Calculated properties

According to r²SCAN+rVV10, thallium cerium protactinium sulfide (Tl2Ce2PaS6) (C2/m) has an electron effective mass of 5.20 m₀.